Computed values

(0001) surface of β-Si3N4 covered by 6.0 NH2 and 6.0 NH per nm², reaction N-Zr(C5H5)(NMe2)2* + NH3 → N-Zr(C5H5)(NH2)(NMe2)* + HNMe2 (co-reactant's ligand exchange; following N-H* + ZrCp(NMe2)3 → N-Zr(C5H5)(NMe2)2* + HNMe2; the grafted Zr is bonded to one NH of the surface), 1.50 nm² cell
functional: r2SCAN+rVV10
remark: this method missed its lab check on barriers
activation barrier (from the adsorbed state): 0.75 eV
transition-state energy (relative to the separated reactants): 0.34 eV
reverse barrier (from the adsorbed products): 0.34 eV
overall barrier (largest rise from any state to a later one, desorption included): 0.75 eV

Si(100)-(2×1)-H with singly H-terminated dimer atoms, reaction Si-H* + SiHCl3 → Si-SiHCl2* + HCl (ligand exchange on a hydrogen-ended surface), 1.18 nm² cell
functional: ωB97M-V//r2SCAN+rVV10
remark: not checked against measurements
activation barrier (from the adsorbed state): 2.10 eV
transition-state energy (relative to the separated reactants): 1.74 eV
reverse barrier (from the adsorbed products): 1.38 eV
overall barrier (largest rise from any state to a later one, desorption included): 2.10 eV

hydrogen-covered silicon (001) 2×1 surface, reaction Si3H8(g) + H* → Si2H5* + SiH4(g) (exchange with a surface group; the molecule's Si atom gives one of its own H atoms to the leaving group, and takes the surface's) at a surface Ge atom next to Si, 2.36 nm² cell
functional: ωB97M-V//r2SCAN+rVV10 with a CCSD(T) cluster correction
remark: not checked against measurements
activation barrier (from the adsorbed state): 1.95 eV
transition-state energy (relative to the separated reactants): 1.35 eV
reverse barrier (from the adsorbed products): 2.25 eV
overall barrier (largest rise from any state to a later one, desorption included): 1.95 eV

α-Al2O3 (0001) surface without adsorbates, etch step CH2F2(g) → CH2F (on 1 O) + F (on 1 Al) (CH2F2 breaking its C-F bond), 1.37 nm² cell
functional: rev-vdW-DF2//r2SCAN+rVV10
remark: not checked against measurements
activation barrier (from the adsorbed state): 0.70 eV
transition-state energy (relative to the separated reactants): -0.10 eV
reverse barrier: 1.82 eV

monolayer MoS2, with one top S in 16 missing, etch step HF(g) → F (on 1 Mo) + H (on 2 Mo) (HF splitting its H-F bond, starting over Mo and S), 1.40 nm² cell
functional: HSE06-D3(BJ)//r2SCAN+rVV10
remark: not checked against measurements
activation barrier (from the adsorbed state): 0.65 eV
transition-state energy (relative to the separated reactants): 0.43 eV
reverse barrier: 0.41 eV

amorphous SiO2 with a surface Si-CH3 density of 4.1 nm⁻², etch step (*O)3Si(CH3) + HF(g) + NH3(g) → (*O)3SiF + CH4(g) + NH3(g) (HF replacing CH3, with NH3 as the proton's relay), at the Si that starts bonded to O at 1.61, O at 1.64, O at 1.66 and C at 1.84 Å, whose 1.84 Å bond breaks, 1.45 nm² cell
functional: rev-vdW-DF2//r2SCAN+rVV10
remark: r2SCAN+rVV10 missed its lab check on barriers; a higher saddle may lie on the way; may include the release of crowding strain; one patch of a glass that a learned potential made; one site of one small amorphous model; the saddle covers only a later part of the step
activation barrier (from the adsorbed state): 1.72 eV
transition-state energy (relative to the separated reactants): 0.59 eV

(0001)-oriented Ru with a (2×2) superstructure of hcp-bound O (one O per four surface Ru atoms), reaction Hf(NEtMe)4 → C12H31HfN4* + H* (by C-H scission, on the surface's metal atoms; Hf(NEtMe)4 = tetrakis(ethylmethylamido)hafnium), 1.01 nm² cell
functional: optB88-vdW//r2SCAN+rVV10
remark: r2SCAN+rVV10 missed its lab check on barriers; crowded by its periodic images
activation barrier (from the adsorbed state): 0.44 eV
transition-state energy (relative to the separated reactants): -2.41 eV

amorphous HfO2 with 6.7 OH/nm², reaction O-[C4H12NSi]* + Hf(MeCp)2Me2 → O-Hf(MeCp)2Me* + [C4H12NSi]Me (Hf(MeCp)2Me2 = dimethylbis(methylcyclopentadienyl)hafnium) at a full inhibitor layer of bis(dimethylamino)dimethylsilane (bound by SiMe2(NMe2)2 + H* → SiC4H12N* + C2H7N; 1.7 per nm²), 1.19 nm² cell
functional: r2SCAN+rVV10
remark: not checked against measurements; crowded by its periodic images; from a constrained structure, not a true saddle; one patch of a glass that a learned potential made; other bonds change too
activation barrier (from the adsorbed state): 3.72 eV

bare Ir(111) slab, reaction SiMe3(NMe2) → C5H14NSi* + H* (by C-H scission; SiMe3(NMe2) = (dimethylamino)trimethylsilane), 1.02 nm² cell
functional: rev-vdW-DF2//r2SCAN+rVV10
remark: r2SCAN+rVV10 missed its lab check on barriers
activation barrier (from the adsorbed state): 0.47 eV
transition-state energy (relative to the separated reactants): -0.61 eV

amorphous InGaZnO4 with 6.9 OH/nm², reaction O-H* + SiMe3(NMe2) → O-SiMe3* + HNMe2 (SiMe3(NMe2) = (dimethylamino)trimethylsilane), 1.16 nm² cell
functional: optB88-vdW//r2SCAN+rVV10
remark: r2SCAN+rVV10 missed its lab check on barriers; one patch of a glass that a learned potential made; the slab has a lower form
activation barrier (from the adsorbed state): 0.65 eV
transition-state energy (relative to the separated reactants): -0.51 eV

clean strained Ge(001)-(2×1), ε∥ = −1.5%, reaction GeH4(g) → GeH3* + H* (dissociative adsorption) at the two atoms of one dimer (bare Ge and bare Ge), 2.48 nm² cell
functional: HSE06-D3(BJ)//r2SCAN+rVV10
remark: r2SCAN+rVV10 missed its lab check on barriers
activation barrier (from the adsorbed state): 0.75 eV
transition-state energy (relative to the separated reactants): 0.25 eV
reverse barrier: 1.98 eV
overall barrier (largest rise from any state to a later one): 0.75 eV

bare TiN(100), reaction [C6H13S]* + Ru(tmm)(CO)3 → [C6H13S]Ru(tmm)(CO)2* + CO (Ru(tmm)(CO)3 = tricarbonyl(trimethylenemethane)ruthenium) at a full inhibitor layer of hexanethiol (bound by HexSH → C6H13S* + ½ H2; 5.6 per nm²), 1.78 nm² cell
functional: rev-vdW-DF2//r2SCAN+rVV10
remark: not checked against measurements; from a constrained structure, not a true saddle; its electronic state is in doubt
activation barrier (from the adsorbed state): 6.95 eV